tetragonal Cd$_{6}$S$_{5}$Se (P$\bar{4}$m2) by revTPSS (remark: doubtful: it includes the strain energy of another functional's geometry) → energy of formation -0.55 eV per atom